Simulation summary

crystal; space group; functional; modulus of rigidity (G) [GPa]; E-modulus [GPa]; Poisson's ratio; crystal density [g/cm^3]; bulk modulus of elasticity [GPa]; Ranganathan–Ostoja-Starzewski anisotropy index
LaMg4Pt; Pmma; r²SCAN; 25.2; 65.0; 0.29; 5.05; 51.4; 1.3